Ca2TiSnO6 in Fm-3m | DFT (LDA) | atomic volume: 11.8 Å^3/atom
MgZnSi2N4 in I-4 | PET-MAD-S 1.6 (machine-learned potential) | atomic volume: 10.4 Å^3/atom